[BLYP] intermetallic Cu₃Sn (P6₃/mmc), neutral Hᵢ defect, 24-atom supercell: density of states within about 0.4 eV of the Fermi level = 0.262 states/eV per atom
[PBE] NbWTe2S2, sheet (remark: doubtful): density of states within about 0.4 eV of the Fermi level = 0.515 states/eV per atom
[rSCAN] SnGe₅Si₂ (P3m1), As_{Sn} defect, substitution level 1/4: density of states within about 0.4 eV of the Fermi level = 0.154 states/eV per atom
[PBE] intermetallic TiAl₅ (P6̄2m): density of states within about 0.4 eV of the Fermi level = 0.758 states/eV per atom, spin polarisation near the Fermi level = 7.88 %, largest spin moment on one atom = 1.092 μB, Drude plasma energy (mean over directions) = 4.946 eV, Drude plasma energy (in the basal plane) = 4.626 eV, Drude plasma energy (along c) = 5.530 eV
[PBE] ZrTi3N4 (Cmmm): density of states within about 0.4 eV of the Fermi level = 0.420 states/eV per atom
[r2SCAN] Y₂PCl₃ (P4/mmm), neutral Clᵢ defect, 24-atom supercell: density of states within about 0.4 eV of the Fermi level = 0.109 states/eV per atom
[LDA] Pt₆GeGa₂ (P6̄): density of states within about 0.4 eV of the Fermi level = 0.439 states/eV per atom
[PBE] Ge4SiC (P3m1), Al substituting for Ge (site 4 of 4), 1 in 16: density of states within about 0.4 eV of the Fermi level = 0.146 states/eV per atom
[r2SCAN] Ti₂CN (P1̄): density of states within about 0.4 eV of the Fermi level = 0.298 states/eV per atom
[r2SCAN+rVV10] intermetallic Mo₂CuNiAl₈ (P4/mmm): density of states within about 0.4 eV of the Fermi level = 0.179 states/eV per atom
[PBEsol] MoReS₂Te₂ (Imm2), neutral V_{Te} defect (next to 1 Mo and 2 Re), 24-atom supercell: density of states within about 0.4 eV of the Fermi level = 0.394 states/eV per atom
[PBE] Hf₂SSeTe₂ (Cm), neutral V_{Se} defect (site 1 of 2), 24-atom supercell: density of states within about 0.4 eV of the Fermi level = 0.352 states/eV per atom
[r2SCAN+D3(BJ)+SOC] Zr2TiN3 (P-3m1), Ta substituting for Zr, 1 in 8: density of states within about 0.4 eV of the Fermi level = 0.340 states/eV per atom
[r2SCAN] tantalum niobium carbide (TaNb₃C₃) (R3m), substitutional vanadium on the Ta site, substitution level 1/4: density of states within about 0.4 eV of the Fermi level = 0.354 states/eV per atom
[r2SCAN] tantalum niobium nitride (TaNbN₂) (Imm2), neutral V_{N} defect, 32-atom supercell (remark: doubtful): density of states within about 0.4 eV of the Fermi level = 0.167 states/eV per atom
[PBE+D3(BJ)] Al₆N₅P (P3m1), neutral V_{N} defect (site 2 of 5), 36-atom supercell: density of states within about 0.4 eV of the Fermi level = 0.160 states/eV per atom
[r2SCAN] FeCoPt6Ni4 (I4/mmm): density of states within about 0.4 eV of the Fermi level = 0.897 states/eV per atom, spin polarisation near the Fermi level = -56.13 %, largest spin moment on one atom = 3.307 μB
[PBEsol] intermetallic Fe₃Co₂Pt (P2/m): density of states within about 0.4 eV of the Fermi level = 0.899 states/eV per atom, spin polarisation near the Fermi level = -59.43 %, largest spin moment on one atom = 2.783 μB
[LAK] ZrSiO (P4/nmm): density of states within about 0.4 eV of the Fermi level = 0.173 states/eV per atom
[revPBE] cobalt hafnium zirconium silicide (Co₄HfZrSi₄) (Cmmm): density of states within about 0.4 eV of the Fermi level = 0.608 states/eV per atom, energy of mixing from Co2HfSi2 and Co2ZrSi2 in the I4/mmm structure = 0.035 meV/atom
[PBE] zeta′-Au₅Sn: density of states within about 0.4 eV of the Fermi level = 0.281 states/eV per atom
[optB88-vdW] molybdenum nitride (MoN) (P6₃/mmc), neutral V_{Mo} defect (site 2 of 2), 32-atom supercell: density of states within about 0.4 eV of the Fermi level = 0.415 states/eV per atom
[WC] niobium titanium carbide (NbTi₃C₄) (R3̄m), P_{C} defect (next to 3 Nb and 3 Ti), 25% P substitution: density of states within about 0.4 eV of the Fermi level = 0.343 states/eV per atom
[r2SCAN+SOC] intermetallic Pt₂NiCuAl₄ (C2), Ga_{Pt} defect (next to 8 Al, 2 Cu, 1 Ni and 3 Pt), substitution level 1/8: density of states within about 0.4 eV of the Fermi level = 0.283 states/eV per atom
[r2SCAN] SnGe (R-3m), Ga substituting for Sn, 1 in 14: density of states within about 0.4 eV of the Fermi level = 0.173 states/eV per atom
[PBEsol] tantalum tungsten molybdenum phosphide (TaWMoP₃) (P3m1): density of states within about 0.4 eV of the Fermi level = 0.417 states/eV per atom
[PBEsol] L12 PdPt₃ (remark: doubtful): density of states within about 0.4 eV of the Fermi level = 1.497 states/eV per atom, energy of mixing from Pd and Pt in the Fm-3m structure = -24.95 meV/atom
[PBEsol] iron nickel boride (FeNiB₂) (C2/m), neutral Nᵢ defect, 24-atom supercell: density of states within about 0.4 eV of the Fermi level = 0.503 states/eV per atom, spin polarisation near the Fermi level = -7.61 %, net spin moment of the cell = 1.859 μB, largest spin moment on one atom = 0.796 μB
[PBEsol] intermetallic MgIn₂Sn (Cmmm) (remark: doubtful): density of states within about 0.4 eV of the Fermi level = 0.398 states/eV per atom
[LDA] CSi₃ (Pm), In_{Si} defect (site 9 of 9), substitution level 1/18: density of states within about 0.4 eV of the Fermi level = 0.114 states/eV per atom
[r2SCAN] Rh3IrO8 (C2/m), Al substituting for Rh (site 1 of 2), 1 in 6: density of states within about 0.4 eV of the Fermi level = 0.505 states/eV per atom
[PBEsol] intermetallic FeNiCu (P3m1): density of states within about 0.4 eV of the Fermi level = 0.855 states/eV per atom, spin polarisation near the Fermi level = -41.54 %, largest spin moment on one atom = 2.407 μB